First-principles data

CsSrFeF6 in Imma, no. 74 | r²SCAN+U | me* (DOS) 31 m_e | CB effective density of states at room temperature 4.3e+21 per cm³ | gap to the next-higher conduction band in the same spin channel 0.03 eV | effective mass (holes) 24 m_e | mh* (DOS) 12 m_e | valence-band effective DOS at room temperature 1e+21 per cm³
Na2PdTeO6 in P-31c | r²SCAN | me* (DOS) 3.9 m_e | CB effective density of states at room temperature 1.9e+20 per cm³ | energy of the next conduction band above the lowest one 0.05 eV | effective mass (holes) 5.5 m_e | mh* (DOS) 7.2 m_e | valence-band effective DOS at room temperature 4.8e+20 per cm³